When the reaction O-H* + Mo(NtBu)2(NMe2)2 → O-Mo(NtBu)(NHtBu)(NMe2)2* (Mo(NtBu)2(NMe2)2 = bis(tert-butylimido)bis(dimethylamido)molybdenum) on a-SiO2 (4.1 OH/nm²) (1.45 nm² cell) is calculated with ωB97M-V//r2SCAN+rVV10 (remark: r2SCAN+rVV10 missed its lab check on barriers; a lower path may exist; one patch of a glass that a learned potential made; the adsorbed and transition states count from slightly different forms of the surface; the reference surface relaxed to a lower form; the slab has a lower form), the surface reaction barrier starting from the adsorbed state is 0.16 eV. When an O atom (bonded to 3 Ga at 1.85 to 1.96 Å) in amorphous Ga2O3 (a-Ga2O3) (defect-free, quenched sample 1) is calculated with LAK on r2SCAN geometries (remark: such values missed their lab check; a learned potential made the glass), the electric quadrupole coupling constant C_Q of the O-17 nucleus is 5.54 MHz. When aqueous Ge-Si oxidation by CH3CO3H (SiGe cluster model: Ge(SiH3)(OH)2-SiH3) (3 further explicit waters, etchant at 1 mol/L, an alternative to the lowest path found, multistep oxidation) is calculated with PBE0-D3(BJ)/SMD//B3LYP-D4 (remark: this method missed its lab check; ωB97M-V's barriers for Ge and SiGe are far above those from measured etch rates), the Δ‡G at 25 °C (greatest increase from the reactants or any preceding local minimum) is 73.5 kJ/mol. We ran HSE06 on a P-on-Ga antisite defect (PGa) in gallium phosphide (in its lowest form at each charge) (remark: not checked against measurements) and found that its ε(+2/+1) − E_VBM at ΔV/V = -1.5% (hydrostatic) is 1.114 eV, its ε(+2/+1) − E_VBM at ΔV/V = +1.5% (hydrostatic) is 1.079 eV, its defect level (+2/+1) above E_v with -2% biaxial strain in the (001) plane, in the energetically preferred orientation is 1.020 eV, its defect level (+2/+1) above E_v with +2% biaxial strain in the (001) plane, in the energetically preferred orientation is 0.915 eV, its (+2/+1) charge transition level above the VBM at -1% strain under uniaxial stress along [110], most favorable defect orientation is 1.011 eV and its (+2/+1) charge transition level above the VBM at +1% strain under uniaxial stress along [110], most favorable defect orientation is 1.019 eV. We ran RPBE//rev-vdW-DF2 on the reaction Al(CH3)2BrCl* → Al(CH3)2Br* + Cl* on Al-terminated Al3Ta(110) (remark: this method puts whole depositions too far uphill) and found that its Δ_rE for separately adsorbed species is 0.00 eV. When a Sc substitutional on Ca (ScCa) in calcium fluoride (space group Fm-3m, no. 225) is calculated with r²SCAN, the closest scandium–fluorine distance, charge state +1 is 2.18 Å, the off-center displacement of Sc (charge state +1) is 0.01 Å, the closest scandium–fluorine distance, charge state -2 is 2.27 Å and the off-center displacement of Sc (charge state -2) is 0.31 Å. When gaseous IF5 is calculated with PBE0-D3(BJ), the shortest I-F distance, centre to ligand is 1.820 Å, the longest center-to-ligand I-F distance is 1.882 Å, the intrinsic atomic orbital charge on the central I is 2.84 e and the q_Bader(I), central atom is 3.20 e. When an Al substitutional on Si adjacent to a N monovacancy (AlSi–VN) in β-silicon nitride (space group P6_3/m, no. 176) (charge +1, spin 1/2, on the N site with 3 Si at a mean 1.73 Å, about Cs symmetry, nucleus: N with 3 Si at 1.69 to 1.76 Å, 1.69 Å from the atom with the most spin) is calculated with DD-PBE0 on HSE06 geometries (remark: this charge is never the stable one), the ¹⁴N isotropic hyperfine coupling constant is 17.4 MHz, the ¹⁴N anisotropic hyperfine constant b (A∥ = a + 2b) is 3.20 MHz, the ¹⁴N NQCC is -2.03 MHz and the Voronoi spin population of the atom is 0.063 electrons. When a Br atom (bonded to H, and to Hf of the surface) of intact adsorbed HBr on bare, unpassivated (-111) surface of the monoclinic polymorph of HfO2 (coverage 0.76 per nm²) is calculated with r2SCAN+rVV10 (remark: at best metastable, as a reacted form is lower), the d(Br–H) is 1.42 Å, the bond length between adsorbate Br and surface Hf is 3.05 Å and the height above the topmost non-hydrogen atom of the adsorbate-free surface is 1.8 Å. We ran ωB97M-V//ωB97X-D3(BJ) on the gas-phase ion-pair formation e⁻ + BH2(OtBu) → BH(OtBu)⁺ + H⁻ + e⁻ (remark: not checked against measurements) and found that its thermodynamic energy threshold E_thr at 0 K is 9.30 eV. When an N atom (in C2H6N; bonded to 2 C, and to Ru of the surface) of reacted Sn(NMe2)4 (split into C6H18N3Sn (on Ru) and C2H6N (on Ru)) on (0001) face of ruthenium with 25% of its hcp hollows filled by oxygen in a 2×2 superstructure (coverage 0.99 per nm²) is calculated with r2SCAN ΔSCF on r2SCAN+rVV10 geometries (remark: not checked against measurements; other products may be lower), the Fermi-referenced nitrogen 1s binding energy plus the adsorbate-free surface's work function, minus the 1s binding energy of nitrogen bonded to 2 C and Sn in gaseous Sn(NMe2)4 is -0.88 eV, the nitrogen 1s binding-energy shift due to initial-state effects, relative to N bonded to 2 C and Sn in an isolated TDMASn molecule, aligned to vacuum by adding the adsorbate-free slab's work function is 2.48 eV and the final-state (screening) part of the N 1s shift (relative to N bonded to 2 C and Sn in gaseous Sn(NMe2)4, after adding the adsorbate-free surface's work function) is -3.36 eV. When the gas-phase dissociation InH2(OiPr) → InH2 + OiPr is calculated with PBE0-D3(BJ)//ωB97X-D3(BJ) (remark: not checked against measurements), the BDE(0 K) is 3.21 eV.